Simulation summary

PBEsol gives MoRuGe (P-6m2) a ρ(300 K) of 14 uOhm cm.

PBEsol predicts that Ba3SrZnCd (Amm2, no. 38) has a heat of formation of -0.2 eV per atom.

PBEsol predicts that Zr2N2Te (P63/mmc) (-1% biaxial strain in the (0001) plane) has a min. optical phonon freq. at Γ (imag. as negative) of 69.70 cm⁻¹.

LDA+U+SOC predicts that GdScO2 (R-3m, no. 166) (pressurized to 12 GPa) has a theoretical band gap of 0.0 eV.

MACE-MPA-0+D3(BJ) (machine-learned potential) predicts that LiMgGaO3 (Imm2) has a heat of formation of -2.4 eV per atom.

EAM (force field) gives AlPd2 (I4/mmm, no. 139) (lattice fixed to that of AlAu2) (remark: without LO-TO splitting) a top zone-centre optical mode of 225 cm⁻¹.

PBEsol+DMFT gives marcasite iron ditelluride (pressurized to 4.5 GPa) a maximum long-time d-shell magnetic moment in the paramagnetic phase of 0.024 μB and a largest equal-time local magnetic moment of any d shell of 1.540 μB.

r²SCAN predicts that FeRh2In (P4/mmm, no. 123) has a net magnetization of 1.2 μ_B/atom.